At the HSE06-D3(BJ)//r²SCAN+rVV10 level, the reaction Ru(PhEt)(Et-chd·H)* + H2 → RuH(PhEt)* + Et-chd·H2 on noncrystalline HfO2 having OH at an areal density of 6.7 per nm², plus the surface species produced by O-H* + Ru(PhEt)(Et-chd) → O-Ru(PhEt)(Et-chd·H)* (in-plane cell area 1.19 nm²) (remark: not checked against measurements; a lower path may exist; one patch of a glass that a learned potential made; the precursor's own reaction is doubtful; the saddle may be that of another motion) shows an activation barrier from the adsorbed state of 1.02 eV and a ΔE_TS (vs. separated reactants) of 0.84 eV.
According to rev-vdW-DF2//r²SCAN+rVV10, the reaction Ru(EtCp)2 → C14H17Ru* + H* (by C-H scission, on the surface's metal atoms; Ru(EtCp)2 = bis(ethylcyclopentadienyl)ruthenium) at a full inhibitor layer of 1-octanethiol (bound by OctSH → C8H17S* + ½ H2; 5.6 per nm²) on bare TiN(100) surface (in-plane cell area 1.78 nm²) (remark: not checked against measurements; from a constrained structure, not a true saddle; its electronic state is in doubt) has an activation barrier from the adsorbed state of 7.32 eV.